Computed values

r2SCAN predicts that Sr$_{2}$ZnReO$_{6}$ [Fm$\bar{3}$m] has a theoretical E$_{g}$ of 0.00 eV.

PW91 predicts that a 2D sheet of HfPt$_{2}$SSe$_{5}$ has a theoretical smallest valence-to-conduction band gap at the same k-point of 1.087 eV.

SCAN gives SrAl2Si2 [P-3m1] an average volume per atom of 22.6 Å3/atom.

r2SCAN gives Au$_{2}$Br$_{3}$ [R$\bar{3}$c] (remark: doubtful: it includes the strain energy of another functional's geometry) an E$_{form}$ of -0.08 eV/atom.

GLLB-SC gives CdZnTe2 [P3m1] (+1% biaxial strain in the (0001) plane) a theoretical smallest valence-to-conduction band gap at the same k-point of 1.308 eV.

PBEsol predicts that Ge$_{5}$SiN$_{8}$ [I$\bar{4}$] has a lowest Γ-point phonon frequency excluding acoustic modes (imaginary reported as negative) of 153.5 cm^-1, a mean electronic dielectric constant ε$_{∞}$ of 5.534, a long-wavelength refractive index n$_{∞}$ averaged over polarisation directions of 2.353 and a double refraction (n$_{e}$ − n$_{o}$) of -0.003.

PBE+D3(BJ) gives Ga$_{4}$TeSe$_{2}$S [R3m] (-1.5% uniaxial deformation along [11$\bar{2}$0]) a theoretical smallest valence-to-conduction band gap at the same k-point of 0.260 eV.

r2SCAN predicts that PtGeSeTe [P4/mmm] has a crystal density of 9.242 g/cm^3, a mean distance to the closest neighbouring atom of 2.761 Å, a lattice parameter a of 3.905 Å, a unit-cell edge length c of 5.587 Å and an avg. NN distance at the Pt site (6 neighbors) of 2.772 Å.

PW91 gives a sheet of VS2 (+2.4% biaxial strain in its plane) (remark: doubtful) a DOS within ~0.2 eV of E$_{F}$ of 0.606 states/eV per atom, a highest spin moment of any atom of 0.532 Bohr magnetons and an elastic strain energy of 9.709 meV atom⁻¹.

PBE gives NaCuSnN$_{2}$ [P$\bar{4}$m2] an average volume per atom of 16.1 Å3/atom.

optB86b-vdW predicts that FeCoNi$_{2}$ [Pmm2] (+0.5% uniaxial deformation along [001]) has a total magnetic moment per atom of 1.35 Bohr magnetons per atom.

r2SCAN+rVV10 gives AgSb$_{2}$AlSe$_{5}$ [P3m1] a theoretical E$_{g}$ of 0.00 eV.

Experiment gives Ga2O3 (monoclinic, C2/m) a band gap of 4.9 eV. PBE0@PBE predicts that Ga2O3 [Ia-3] has a theoretical E$_{g}$ of 4.48 eV.

PBEsol+U predicts that Cd$_{2}$SSe [P3m1] has a theoretical E$_{g}$ of 0.66 eV.

r2SCAN gives HgTe$_{5}$ [Pmna] (remark: doubtful) a DOS within ~0.4 eV of E$_{F}$ of 0.434 states/eV per atom.

HSEsol predicts that ScGa$_{2}$In$_{3}$N$_{6}$ [Cm] has a theoretical E$_{g}$ of 1.87 eV.

RPBE+D3 gives stannite Cu2HgSiTe4 [I-42m] (remark: doubtful: the gap is so narrow that the bands may be crossed or inverted) a theoretical smallest valence-to-conduction band gap at the same k-point of 0.134 eV.

PBEsol gives LaSiGeTaO$_{8}$ [I$\bar{4}$m2] a lattice parameter a of 6.951 Å, a unit-cell edge length c of 6.132 Å, a crystal density of 6.148 g/cm^3, a mean distance to the closest neighbouring atom of 1.801 Å, a distance from oxygen to the closest atom in its first coordination shell of 1.672 Å and a maximum first-shell O–neighbour separation r$_{max}$ of 1.767 Å.

PBE0+D3(BJ)-ATM predicts that SnSi$_{4}$C$_{5}$ [Cm] (+1% uniaxial deformation along [010]) has a theoretical smallest valence-to-conduction band gap at the same k-point of 2.968 eV.

revPBE predicts that HfTi$_{2}$O$_{6}$ [C2] has an E$_{form}$ of -3.06 eV/atom.

PBE0@PBE gives Mg6TeSeO12 [R-3] a theoretical E$_{g}$ of 5.42 eV.

PBEsol0 gives delafossite CuAlO2 [R-3m] (+2.4% biaxial strain in the (0001) plane) a theoretical E$_{g}$ of 4.03 eV.

SevenNet-0 (machine-learned potential) predicts that Sn$_{2}$SSe [P4/mmm] has an average volume per atom of 26.4 Å3/atom.

PBE gives GeSSe [Cc] (-2% uniaxial deformation along [001]) an elastic strain energy of 1.398 meV atom⁻¹ and a σ$_{uniaxial}$ (tensile > 0) of -0.716 GPa.

PET-OMat-S (machine-learned potential) predicts that HfNbSe4 [C2/m] (remark: doubtful: it includes the strain energy of another functional's geometry) has an E$_{form}$ of -1.02 eV/atom.

PET-OMAD-S (machine-learned potential) gives Ag$_{2}$HgSiTe$_{4}$ [I$\bar{4}$2m] an E$_{form}$ of -0.05 eV/atom.

LAK predicts that Li$_{4}$Cu$_{2}$GeSb [P$\bar{4}$m2] ((100)-plane biaxial strain: +3.6%) has a DOS within ~0.2 eV of E$_{F}$ of 0.204 states/eV per atom.

PBEsol gives MgSn$_{2}$O$_{5}$ [Cmcm] (-1% uniaxial deformation along [010]) an elastic strain energy of 0.851 meV atom⁻¹ and a σ$_{uniaxial}$ (tensile > 0) of -2.007 GPa.

PBE predicts that PtNiGe$_{2}$ [Pmn2$_{1}$] (+3% uniaxial deformation along [001]) has a maximum first-shell Ge–neighbour separation r$_{max}$ of 2.704 Å and an average lateral strain of -0.914 %.

RPBE gives Ba$_{2}$TiTaO$_{6}$ [P4/mmm] a DOS within ~0.2 eV of E$_{F}$ of 0.247 states/eV per atom, a degree of spin polarisation around E$_{F}$ of 14.12 % and a highest spin moment of any atom of 0.308 Bohr magnetons.

PBE gives a sheet of MoSe2 (+1% uniaxial strain along a shortest lattice vector) a mean distance to the closest neighbouring atom of 2.538 Å, a thickness between the outermost atoms of 3.330 Å, a distance from selenium to the closest atom in its first coordination shell of 2.538 Å, a maximum first-shell Se–neighbour separation r$_{max}$ of 2.546 Å and a lateral strain ε$_{lat}$ (in-plane) of -0.232 %.

PET-MAD-S 1.6 (machine-learned potential) predicts that Cu3AsS4 [Pmn21] (+1.5% biaxial strain in the (001) plane) has an elastic strain energy of 4.016 meV atom⁻¹ and an average in-plane stress (tensile positive) of 2.307 GPa.